Calculated properties

Ba2La3As4 (P-3m1, no. 164) by r2SCAN => total magnetic moment per atom 0.00 μB/atom
EuNi5H4 (Cmmm, no. 65) by r2SCAN (remark: the magnetic order is undecided) => total magnetic moment per atom 0.60 μB/atom
LiNi2AlO6 (C2/m, no. 12) by r2SCAN => total magnetic moment per atom 0.00 μB/atom
La5Ru2Tl (I4/mcm, no. 140) by PBE => total magnetic moment per atom 0.00 μB/atom
WCl3 (Immm, no. 71) by r²SCAN+U+rVV10 => total magnetic moment per atom 0.00 μB/atom
Rb2LiAlF6 (Fm-3m) by HSE06 => total magnetic moment per atom 0.00 μB/atom
CuMnFeTe3 (Imm2) by r2SCAN => total magnetic moment per atom 0.00 μB/atom
Cs2FeCrS4 (Imm2) by r2SCAN (remark: the magnetic order is undecided) => total magnetic moment per atom 0.00 μB/atom
LaAuO3 (C2/m, no. 12) by HSE06 => total magnetic moment per atom 0.00 μB/atom
ScTc2Si (Fm-3m, no. 225) by r2SCAN => total magnetic moment per atom 0.44 μB/atom
LiCr(CO3)2 (R-3, no. 148) by r²SCAN+U (remark: the magnetic order is undecided) => total magnetic moment per atom 0.30 μB/atom
BePdF6 (C2, no. 5) by r2SCAN => total magnetic moment per atom 0.00 μB/atom
Na2AgBiO4 (P21/m, no. 11) by r2SCAN => total magnetic moment per atom 0.00 μB/atom
rutile MnF2 (P42/mnm) by r²SCAN+rVV10 => total magnetic moment per atom 0.00 μB/atom
LaPtCu (Pnma, no. 62) by r2SCAN => total magnetic moment per atom 0.00 μB/atom
LaCuOSe (P4/nmm, no. 129) by r²SCANh => total magnetic moment per atom 0.00 μB/atom